{"formula": "SiH3SiHSiH3 adsorbed on Co/Si-terminated CoSi(100) precovered with 0.6 iPr-dad per nm²", "case": "1.56 nm² cell, iPr-dad: 1,4-diisopropyl-1,4-diazabutadiene", "xc": "RPBE//rev-vdW-DF2", "remark": "the same calculation in rev-vdW-DF2 missed its lab check on clean surfaces", "formation energy (against SiH4(g) and H2(g)) [eV]": -1.97}
{"formula": "EtCp adsorbed on Ir(100)", "xc": "RPBE//rev-vdW-DF2", "remark": "the same calculation in rev-vdW-DF2 missed its lab check", "formation energy (against CH4(g) and H2(g)) [eV]": 6.40}
{"formula": "H_i near the a-HfO2/a-SiO2 interface", "case": "distance to interface 1 = 3.4 Å, in a-SiO2, CN(O) = 1 at q = +1, CN(Si) = 1 at q = -1, EF - E_VBM(a-HfO2) = 0, μ referenced to H2 molecules", "xc": "DFT (r2SCAN)", "remark": "one site in one model; not checked against measurements", "formation energy (charge +1) [eV]": -1.62, "formation energy (charge 0) [eV]": 2.66, "formation energy (charge -1) [eV]": 4.02}
{"formula": "atomic N coadsorbed with Cp on Rh(111) (Cp preadsorbed at 1.9 per nm²)", "case": "1.57 nm² surface supercell", "xc": "RPBE//rev-vdW-DF2", "remark": "the same calculation in rev-vdW-DF2 missed its lab check on clean surfaces", "formation energy (against NH3(g) and H2(g)) [eV]": 0.79}
{"formula": "CH3CH2CH2CH surface species on a Ni2Al3(10-11) slab with aluminum termination", "xc": "rev-vdW-DF2", "remark": "this method missed its lab check", "formation energy (against CH4(g) and H2(g)) [eV]": 2.03}
{"formula": "CH2 adsorbed on Si-terminated IrSi(011) (axes b < a < c) precovered with 8.9 CH3 per nm²", "case": "1.57 nm² cell", "xc": "r²SCAN+rVV10//rev-vdW-DF2", "remark": "the same calculation in rev-vdW-DF2 missed its lab check on clean surfaces; the layer has a lower arrangement that the search missed", "formation energy (against CH4(g) and H2(g)) [eV]": 1.11, "change in adsorption energy from the clean surface (positive if weaker) [eV]": 0.51}
{"formula": "interstitial oxygen near the interface between Si2N2O and Si(001)", "case": "4.4 Å into a-Si2N2O from interface 1, 2 Si neighbours at q = 0, 3 Si neighbours at q = -2, EF = E_VBM(Si), vs. O2 molecules", "xc": "HISS", "remark": "one site in one model; includes a wider rearrangement of the stack; not checked against measurements", "formation energy (charge 0) [eV]": -2.03}
{"formula": "SiBrI2 adsorbed on Mo/Si-terminated tetragonal MoSi2(110)", "xc": "rev-vdW-DF2", "remark": "this method missed its lab check; some starts fell apart, so it may be short-lived", "formation energy (against HBr(g), SiH4(g), HI(g) and H2(g)) [eV]": -4.97}
{"formula": "F interstitial in amorphous Ga-Zn-O (Ga:Zn = 5:1)", "case": "site where it relaxes to a fluoride ion in charge state -1, F coordinated to two Ga atoms at 1.96 and 2.03 Å, EF at the CBM, relative to ½F2", "xc": "HISS", "remark": "a learned potential made the glass; not checked against measurements; one site in one model; includes a lasting rearrangement of the glass", "formation energy (charge -1) [eV]": -4.12}
{"formula": "Al(C2H5)2Cp adsorbed on Al-terminated D023-ZrAl3(110)", "xc": "r²SCAN+rVV10//rev-vdW-DF2", "remark": "the same calculation in rev-vdW-DF2 missed its lab check; some starts fell apart, so it may be short-lived", "formation energy (against Al(C2H5)2Cp(g)) [eV]": -1.55, "formation energy (against Al(s), CH4(g) and H2(g)) [eV]": 8.11}
{"formula": "N(CH3)2/Al3Ta(110) (Al-terminated, Al precoverage 17.2 nm⁻²)", "case": "1.4 nm² surface supercell", "xc": "optB88-vdW//rev-vdW-DF2", "remark": "the same calculation in rev-vdW-DF2 missed its lab check on clean surfaces", "formation energy (against CH4(g), NH3(g) and H2(g)) [eV]": 0.58, "change in adsorption energy from the clean surface (positive if weaker) [eV]": 0.06}
{"formula": "HCO adsorbed on the (0001) surface of Ru precovered with 3.1 Me-amd per nm²", "case": "1.59 nm² cell, Me-amd: N,N'-dimethylacetamidinate", "xc": "rev-vdW-DF2", "remark": "this method missed its lab check on clean surfaces; an adsorbed state may be short-lived", "formation energy (against CH4(g), H2O(g) and H2(g)) [eV]": 1.37}
{"formula": "AlH(iPr-amd) adsorbed on Al/Cu-terminated η2-CuAl(001) (axes b < c < a)", "case": "iPr-amd: N,N'-diisopropylacetamidinate", "xc": "optB88-vdW//rev-vdW-DF2", "remark": "the same calculation in rev-vdW-DF2 missed its lab check", "formation energy (against Al(s), CH4(g), NH3(g) and H2(g)) [eV]": 3.75}
{"formula": "CHC(C)CC adsorbed on RuAl(110) exposing both Al and Ru atoms", "xc": "r²SCAN+rVV10//rev-vdW-DF2", "remark": "the same calculation in rev-vdW-DF2 missed its lab check; the slab's lower magnetic state isn't used", "formation energy (against CH4(g) and H2(g)) [eV]": 8.14}
{"formula": "SiH2Cl adsorbate on RhSi(011) in the MnP structure type (axis setting b < a < c), Si-terminated and precovered with 8.8 Cl atoms per nm²", "case": "1.58 nm² surface supercell", "xc": "optB88-vdW//rev-vdW-DF2", "remark": "the same calculation in rev-vdW-DF2 missed its lab check on clean surfaces; the layer rearranges into a higher form than its reference, and a lower one may exist; an adsorbed state may be short-lived", "formation energy (against SiH4(g), HCl(g) and H2(g)) [eV]": -1.37, "change in adsorption energy from the clean surface (positive if weaker) [eV]": 0.72}
{"formula": "Al(CH3)2(ads) on (Al,Co)-terminated CoAl(110) with CH3(ads) already present at 6.6 nm⁻²", "case": "0.91 nm² surface supercell", "xc": "rev-vdW-DF2", "remark": "this method missed its lab check on clean surfaces; the layer rearranges into a higher form than its reference, and a lower one may exist; an adsorbed state may be short-lived", "formation energy (against Al(s), CH4(g) and H2(g)) [eV]": 0.58, "change in adsorption energy from the clean surface (positive if weaker) [eV]": 0.65}
{"formula": "interstitial O near the interface of Al2O3 on Ge(001)", "case": "1.5 Å into the Ge from interface 2, the lower (001) face of Ge against Al2O3, bonded to 2 Ge at charge 0, bonded to 1 Al + 2 Ge at charge -2, Fermi level at the VBM of Ge, against O2 molecules", "xc": "hybrid DFT (HSE06)", "remark": "one site in one model; not checked against measurements", "formation energy (charge -2) [eV]": -0.49}
{"formula": "CHOH on the (101) face of Al/Cu-terminated θ-CuAl2", "xc": "rev-vdW-DF2", "remark": "this method missed its lab check", "formation energy (against CH4(g), H2O(g) and H2(g)) [eV]": 1.81}
{"formula": "atomic N coadsorbed with 2.9 preadsorbed (CH3)3CN per nm² on Mo(110)", "case": "1.75 nm² surface supercell", "xc": "RPBE//rev-vdW-DF2", "remark": "the same calculation in rev-vdW-DF2 missed its lab check on clean surfaces", "formation energy (against NH3(g) and H2(g)) [eV]": -0.55}
{"formula": "Co(CH3N(CH2)CH2CH2N(CH3)CH3)Cl2/CoSi2(110) (Co/Si-terminated)", "xc": "RPBE//rev-vdW-DF2", "remark": "the same calculation in rev-vdW-DF2 missed its lab check; some starts fell apart, so it may be short-lived", "formation energy (against Co(s), CH4(g), NH3(g), HCl(g) and H2(g)) [eV]": 6.51}
{"formula": "N-on-O substitution close to the Al2O3/GaN(0001) heterointerface", "case": "1.8 Å into the amorphous Al2O3 from interface 2, the N face, (000-1), of GaN against Al2O3, at a site bonded to 3 Al, Fermi level at the VBM of GaN, against N2 molecules and O2 molecules", "xc": "DFT (r2SCAN)", "remark": "one site in one model; not checked against measurements", "formation energy (charge +1) [eV]": 5.36, "formation energy (charge 0) [eV]": 5.16}
{"formula": "O_i near the a-HfO2/a-In2O3 interface", "case": "on the a-In2O3 side, 6.9 Å from interface 1, bonds: 2 O at charge +2, 4 In at charge -2, Fermi level at the valence band maximum of a-In2O3, chemical potential from O2 molecules", "xc": "DFT (r2SCAN)", "remark": "one site in one model; not checked against measurements", "formation energy (charge 0) [eV]": 0.68}
{"formula": "silicon vacancy (V_Si) in the vicinity of the Si(111)-SiO2 interface", "case": "distance to interface 1: 8.0 Å, within Si, site coordination: 4 Si, Fermi level: Si VBM, reference phase: Si", "xc": "HISS", "remark": "one site in one model; not checked against measurements", "formation energy (charge +2) [eV]": 4.31, "formation energy (charge +1) [eV]": 4.29, "formation energy (charge 0) [eV]": 4.61, "formation energy (charge -2) [eV]": 6.84}
{"formula": "interstitial C near the interface of SiO2 on 4H-SiC(1-100)", "case": "1.0 Å into the amorphous SiO2 from interface 1, bonded to 1 C + 1 O at charge +2, bonded to 1 O at charge -2, Fermi level at the VBM of 4H-SiC, against graphite", "xc": "HISS", "remark": "one site in one model; includes a wider rearrangement of the stack; its rebonding leaves an atom further out short of a bond; not checked against measurements", "formation energy (charge +1) [eV]": -0.65, "formation energy (charge 0) [eV]": 1.29, "formation energy (charge -1) [eV]": 4.34, "formation energy (charge -2) [eV]": 8.27}